Simulation summary

Crystal, Space group, System, Theory, Result
MnGaSi, I4/mmm, "(001) surface, 9.2 Å film", DFT-LDA, density of states within about 0.2 eV of the Fermi level 0.523 states/eV per atom
Mn5NiCo4, "P4/mmm, No. 123", -, GGA-PBEsol, net moment 2.06 μB per atom